First-principles data

We ran r2SCAN+rVV10 on F7LaNb (P2_1/c) and found that its crystallographic density D_x is 5.31 g/cm³, its formation energy ΔE_cp relative to the most competing phases is 34 meV atom⁻¹ and its cohesive energy of the solid is 5.72 eV per atom. We ran r²SCAN on NaSbN2 (Pna21) and found that its crystallographic density D_x is 4.59 g/cm³ and its cohesive energy of the solid is 3.23 eV per atom. When Ca2MnO4V (P2/m) is calculated with r2SCAN+U, the crystallographic density D_x is 4.35 g/cm³. When O5Sr3Zr (Pmc2_1) is calculated with r²SCAN, the crystallographic density D_x is 4.93 g/cm³, the formation energy ΔE_cp relative to the most competing phases is 63 meV atom⁻¹ and the cohesive energy of the solid is 6.06 eV per atom. We ran r²SCAN on F2NbO4V (P2_1/c) and found that its crystallographic density D_x is 3.24 g/cm³, its formation energy ΔE_cp relative to the most competing phases is 17 meV atom⁻¹ and its cohesive energy of the solid is 5.89 eV per atom. When O4STi (Fmm2) is calculated with r2SCAN+U+rVV10, the crystallographic density D_x is 2.08 g/cm³, the formation energy ΔE_cp relative to the most competing phases is 154 meV atom⁻¹ and the electronic DOS g(E_F) is 0.12 per eV per atom. We ran r2SCAN+rVV10 on CrHfO5 (C2) and found that its crystallographic density D_x is 5.78 g/cm³, its formation energy ΔE_cp relative to the most competing phases is 41 meV atom⁻¹ and its cohesive energy of the solid is 6.11 eV per atom. We ran r²SCAN on KLi6N3Ni2 (P-3m1) and found that its crystallographic density D_x is 2.67 g/cm³, its cohesive energy of the solid is 3.16 eV per atom and its electronic DOS g(E_F) is 0.137 per eV per atom. We ran r2SCAN+rVV10 on CdCeH7Sc (Immm) and found that its crystallographic density D_x is 4.93 g/cm³, its formation energy ΔE_cp relative to the most competing phases is 128 meV atom⁻¹ and its cohesive energy of the solid is 3.01 eV per atom. We ran r2SCAN+rVV10 on Co3Sn3As4 (P21/c) and found that its crystallographic density D_x is 7.82 g/cm³, its formation energy ΔE_cp relative to the most competing phases is 47 meV atom⁻¹, its cohesive energy of the solid is 3.90 eV per atom and its electronic DOS g(E_F) is 0.36 per eV per atom. We ran r2SCAN+rVV10 on RhZrSbSe5 (Pm) and found that its crystallographic density D_x is 6.25 g/cm³, its formation energy ΔE_cp relative to the most competing phases is 47 meV atom⁻¹, its cohesive energy of the solid is 4.35 eV per atom and its electronic DOS g(E_F) is 0.13 per eV per atom. When GaS2 (Cc) is calculated with r2SCAN+rVV10, the crystallographic density D_x is 3.12 g/cm³ and the cohesive energy of the solid is 3.59 eV per atom.